Computed values

Formula; System; Theory; Remark; Result
clean TiN(100); "reaction RuCpEt(CO)2 → Ru(C5H5)(CO)2* + Et* (RuCpEt(CO)2 = dicarbonyl(cyclopentadienyl)(ethyl)ruthenium) at a full inhibitor layer of acetic acid (bound by AcOH → C2H3O2* + ½ H2; 5.6 per nm²), 1.78 nm² supercell, gas pressure 10 Pa"; transition-state theory on r2SCAN+rVV10; "not checked against measurements; a product has no bond to the surface, and might desorb; an unconfirmed saddle; other bonds change too; with estimated vibrations"; log10 k_r (reverse reaction, k_r in s⁻¹) at 250 °C 9.2
pristine W(110); "HfI4 adsorbed on a full inhibitor layer of aniline (bound by aniline → C6H6N* + ½ H2; 2.7 per nm²), 1.48 nm² periodic slab model"; r2SCAN+rVV10; -; "closest Hf···N contact, Hf of the molecule to N of an inhibitor 2.07 Å; height of the precursor Hf atom above the topmost heavy atom of the undisturbed layer 0.2 Å; net Bader charge on the adsorbed molecule -0.18 e"
a-HfO2 (6.7 OH/nm²); GeCl4 adsorbed, 1.19 nm² periodic slab model; transition-state theory on optB88-vdW//r2SCAN+rVV10; "not checked against measurements; one patch of a glass that a learned potential made"; "Arrhenius activation energy of molecular desorption at 250 °C 1.06 eV; log10 k_des (k_des in s⁻¹) for desorption of the intact molecule at 150 °C 5.2; log10 k_des (k_des in s⁻¹) for desorption of the intact molecule at 250 °C 7.6; log10 k_des (k_des in s⁻¹) for desorption of the intact molecule at 350 °C 9.2; log10 k_des (k_des in s⁻¹) for desorption of the intact molecule at 450 °C 10.4"
bare Ru(0001); "reaction [C6H17N2Si]* + Ru(acac)2(CO)2 → [C6H17N2Si]Ru(acac)2(CO)* + CO (Ru(acac)2(CO)2 = bis(acetylacetonato)dicarbonylruthenium) at a full inhibitor layer of bis(dimethylamino)dimethylsilane (bound by SiMe2(NMe2)2 → SiC6H17N2* + ½ H2; 1.9 per nm²), 1.57 nm² cell, gas at 10 Pa"; transition-state theory on optB88-vdW//r2SCAN+rVV10; "not checked against measurements; from a constrained structure, not a true saddle; with estimated vibrations"; "log10(net TOF / s⁻¹) at 150 °C, without competing reactions -15.7; log10(net TOF / s⁻¹) at 250 °C, without competing reactions -13.4; log10(net TOF / s⁻¹) at 350 °C, without competing reactions -11.8"
amorphous SiO2 with 4.1 OH per nm², carrying the product of O-H* + CoCp2 → O-Co(C5H5)* + CpH; reaction Co(C5H5)* + H2 → CoH* + CpH, 1.45 nm² cell, gas at 10 Pa; transition-state theory on rev-vdW-DF2//r2SCAN+rVV10; "not checked against measurements; a spin crossing wasn't calculated; one patch of a glass that a learned potential made; the precursor's own reaction is doubtful; the product can fall back, so it assumes a further step that takes 1 s; the slab has a lower form"; "log10(net TOF / s⁻¹) at 150 °C, without competing reactions -9.6; log10(net TOF / s⁻¹) at 250 °C, without competing reactions -9.9; log10(net TOF / s⁻¹) at 350 °C, without competing reactions -9.9; log10(net TOF / s⁻¹) at 450 °C, without competing reactions -8.0"
pristine Cu(111); "reaction HfCp2Me2 → Hf(C5H5)2Me* + Me* (HfCp2Me2 = bis(cyclopentadienyl)dimethylhafnium) at a full inhibitor layer of acetic acid (bound by AcOH → C2H3O2* + ½ H2; 6.7 per nm²), less one molecule per cell,, 1.48 nm² periodic slab model"; optB88-vdW//r2SCAN+rVV10; "not checked against measurements; an unconfirmed saddle; the inhibitors move aside, over an unknown barrier"; "TS energy relative to separated reactants 0.88 eV; activation barrier relative to the adsorbed state 1.62 eV; ΔE_TS, inhibited minus uninhibited surface, each at its best site 0.97 eV"
amorphous Si3N4 with 4.3 NH2 and 4.3 NH per nm²; "reaction C2H5S2* + H* → ethanedithiol at a full inhibitor layer of 1,2-ethanedithiol (bound by ethanedithiol + NH2* → C2H5S2* + NH3; 3.4 per nm²), 1.16 nm² cell"; ωB97M-V//r2SCAN+rVV10; "r2SCAN+rVV10 missed its lab check on layers' densities and losses; its edge-sharing tetrahedra may be unusually reactive; one patch of a glass that a learned potential made; the adsorbed product is no minimum; the reference surface relaxed to a lower form; the slab has a lower form"; "heat of reaction at the DFT energy level (ΔE), to adsorbed products 2.89 eV; reaction energy for desorption of the gaseous product 0.67 eV"
a-Al2O3 (7.2 OH/nm²); "reaction O-[C3H9Si]* + InMe3 → O-InMe2* + [C3H9Si]Me (InMe3 = trimethylindium) at a full inhibitor layer of (dimethylamino)trimethylsilane (bound by SiMe3(NMe2) + H* → SiC3H9* + C2H7N; 2.7 per nm²), 1.11 nm² periodic slab model"; HSE06-D3(BJ)//r2SCAN+rVV10; "not checked against measurements; one patch of a glass that a learned potential made; the slab has a lower form"; "TS energy relative to separated reactants 1.19 eV; activation barrier relative to the adsorbed state 1.95 eV; E(adsorbed products) − E(separated reactants) -0.18 eV; ΔE_r for non-interacting reactants going to non-interacting products 0.46 eV"
hydroxylated wurtzite ZnO(0001) (5.6 bridging OH/nm²); "reaction C4H9S* → C4H8 + SH* at a full inhibitor layer of butanethiol (bound by BuSH + OH* → C4H9S* + H2O; 5.5 per nm²), 1.44 nm² periodic slab model"; r2SCAN+rVV10; "this method missed its lab check on layers' densities and losses; the polar slab has an unscreened field"; "activation barrier 2.81 eV; heat of reaction at the DFT energy level (ΔE), to adsorbed products 0.97 eV; E_rxn, separated final state 1.39 eV; reaction energy for desorption of the gaseous product 0.42 eV"
amorphous MoO3 surface bearing 4.1 OH groups per square nanometer, a model of the native oxide on Mo metal; "reaction O-H* + Ru(EtCp)2 → O-Ru(EtCp)* + EtCpH (Ru(EtCp)2 = bis(ethylcyclopentadienyl)ruthenium) at a full inhibitor layer of aniline (bound by aniline + OH* → C6H6N* + H2O; 2.7 per nm²), 1.46 nm² periodic slab model"; rev-vdW-DF2//r2SCAN+rVV10; "not checked against measurements; a surface atom is drawn up, over an unknown barrier; one patch of a glass that a learned potential made"; "E(adsorbed products) − E(separated reactants) 0.74 eV; ΔE_r for non-interacting reactants going to non-interacting products 1.66 eV"